Calculated properties

## interstitial O near the interface of HfO2 on Si(001), 0.9 Å into the amorphous HfO2 from interface 2, the lower (001) face of Si against HfO2, bonded to 1 Hf + 1 Si at charge 0, bonded to 1 Hf + 1 Si at charge -2
r²SCAN results
remark: one site in one model; shallow levels aren't counted; the defect moves or rebonds away from this site
stable charge state throughout the Si band gap: 0.00 e

## a Si dangling bond (backed by three Si) with Sb in place of the Si near the interface of Si2N2O on Si(001), 1.0 Å into the Si from interface 2
HSE results
remark: one site in one model; shallow levels aren't counted
stable charge state throughout the Si band gap: 0.00 e

## interstitial H near the interface of ZrO2/SiO2 on Si(001), 0.7 Å into the amorphous SiO2 from interface 1, the upper (001) face of Si against SiO2, bonded to 2 Si at charge +1, bonded to 1 Zr at charge -1
r²SCAN results
remark: one site in one model; shallow levels aren't counted; its depth differs with its charge
stable charge state throughout the Si band gap: -1 e

## B on Si's site near the interface of SiO2 on Si(001) (model 3), 7.7 Å into the Si from interface 1
HISS results
remark: one site in one model; shallow levels aren't counted
stable charge state throughout the Si band gap: -1 e

## V_O near an interface of Al2O3/SiO2/Si(001), 1.4 Å into the amorphous SiO2 from interface 4, the lower (001) face of Si against SiO2, at a site bonded to 2 Si
TASK results
remark: one site in one model; shallow levels aren't counted
stable charge state throughout the Si band gap: 0.00 e

## interstitial O near the interface of HfO2/SiO2 on Si(110), 4.1 Å into the amorphous HfO2 from interface 3, the second interface of SiO2 with HfO2, bonded to 2 Hf + 1 O at charge 0, bonded to 3 Hf at charge -2
r²SCAN results
remark: one site in one model; shallow levels aren't counted; the defect moves or rebonds away from this site; its depth differs with its charge
stable charge state throughout the Si band gap: -2 e

## interstitial Si near the interface of Si4O5N2 on Si(001), 1.6 Å into the Si from interface 1, bonded to 1 N + 1 O + 1 Si at charge +2, bonded to 2 Si at charge -1
HISS results
remark: one site in one model; shallow levels aren't counted; the defect moves or rebonds away from this site
stable charge state throughout the Si band gap: 0.00 e

## Si vacancy near the interface of a Hf0.5Zr0.5O2/SiO2 stack on Si(001), 1.7 Å into the Si from interface 1, the upper (001) face of Si against SiO2, at a site bonded to 4 Si
r²SCAN results
remark: one site in one model; shallow levels aren't counted; includes a wider rearrangement of the stack
stable charge state throughout the Si band gap: 0.00 e